H-covered 4H-SiC(0001) with one adatom bound to each topmost Si, etch step (*C)Si(OH)3 + H2O(g) → *CH + Si(OH)4(g) (H2O breaking the last Si-C back bond; once the site has reacted with 2 H2O), periodic slab with a lateral area of 0.98 nm² by RPBE//r2SCAN+rVV10 (remark: r2SCAN+rVV10 missed its lab check on barriers; on the hexagonally stacked one of this polytype's two terraces) → ΔE‡ relative to the adsorbed reactants 1.53 eV, saddle-point energy relative to the separated-reactant asymptote 1.32 eV
cubic BN (F-43m) with Be at 6.25% of the B positions and a dopant density of 5.3 × 10²¹ /cm³, neutral dopants in a periodic supercell, undoped r2SCAN lattice parameters, without SOC by LAK on r2SCAN geometries (remark: the same calculation in HSE06 missed its lab check) → calculated bandgap shift upon doping, measured between the host-like band edges -0.004 eV
water attack facilitated by H₂SO₄(aq) on the SiN_x model cluster Si(NHSiH₃)₂F-NHSiH₃ with rupture of the Si–N bond, associative mechanism, 3 additional explicit waters, preformed etchant complex at 1 mol/L by ωB97M-V/C-PCM//B3LYP-D4 (remark: this method missed its lab check; the change with temperature is unreliable; another of the molecules may react from a side branch more easily; ωB97M-V's Si-N barriers are far below those from measured etch rates) → common logarithm of the transition-state theory (TST) rate per bond per second with 1 molar pre-associated etchant at 80 °C 3.7, common logarithm of the transition-state theory (TST) rate per bond per second with 1 molar pre-associated etchant at 160 °C 3.4
a-In-Zn-O (cation ratio In:Zn = 1:2), Zn atom (bonded to 5 O; to 4 O without the defect; 3.99 Å from the defect) at an O vacancy with one H 2.9 Å away (charge -1; as H on metal; the missing O was bonded to 1 In and 3 Zn; the metals nearest to the vacant site are Zn at 1.5 Å, Zn at 1.6 Å, Zn at 1.9 Å, In at 2.7 Å and In at 2.9 Å) by LAK on r2SCAN geometries (remark: such values missed their lab check; a learned potential made the glass; metals trap two of the electrons, and in HSE06 such forms are almost never as stable as charge +1) → ⁶⁷Zn C_Q -21.5 MHz
reaction CoCp(CO)2(g) + 2 Al(C2H5)3(g) → CoAl(s) + AlCp(g) + 4 C2H4(g) + 2 C2H6(g) + 2 CO(g) + H2(g) by r2SCAN+rVV10//rev-vdW-DF2 (remark: this method missed its lab check, putting depositions too far uphill) → reaction energy (electronic) 3.90 eV, reaction free energy at 200 °C with each gas at 1 bar -0.91 eV, reaction free energy at 300 °C with each gas at 1 bar -1.80 eV, reaction free energy at 400 °C with each gas at 1 bar -2.67 eV
hydroxylated α-cristobalite SiO₂(101) (single silanols, 4.9 OH/nm²), band of the symmetric N-H stretch of weakly hydrogen-bonded NH2 bonded to N (mixed with the N-H stretch of NH bonded to Mo and N; one mode per cell) at the reacting site after the step O-MoCl4* + N2H4 → O-MoCl3(NHNH2)* + HCl (earlier: MoCl5 binds at O-H and loses Cl as HCl), lateral cell size 1.6 nm² by rev-vdW-DF2 (remark: not checked against measurements; the product may have lower forms) → out-of-plane IR intensity per cell 22 km/mol
O₂/GaSb(110), clean surface, molecular adsorption, coverage 0.63 nm⁻² by r2SCAN+rVV10 (remark: a bond of the surface opens) → shortest O-Ga bond length between adsorbate and surface 1.98 Å, largest change in O-O bond length on adsorption 0.329 Å
beta-Ga2O3 (space group C2/m), Pd on Ga's site, on the Ga site with 6 O neighbours at a mean 2.00 Å, net spin 1 μB at charge 0 and 2 μB at charge -1 by HISS → mass-weighted displacement ΔQ between charge states 0 and -1 2.08 amu^½ Å, largest atomic displacement between the 0 and -1 charge states 0.20 Å